1. a single W adatom at a B step (with a triangular microfacet) of Ir(111): transition-state theory on r²SCAN+rVV10 (remark: this method missed its lab check on barriers; the search for paths was incomplete; the adatom is metastable, as it's lower once it enters or rearranges the surface; a saddle lies slightly off the traced path; the program warned about an electronic state; the prefactor is assumed, and may be tenfold off) periphery-diffusion hopping rate per path along the foot of the step at 25 °C 9e-06 s⁻¹, periphery-diffusion hopping rate per path along the foot of the step at 100 °C 0.030 s⁻¹, periphery-diffusion hopping rate per path along the foot of the step at 250 °C 310 s⁻¹, periphery-diffusion hopping rate per path along the foot of the step at 400 °C 52000 s⁻¹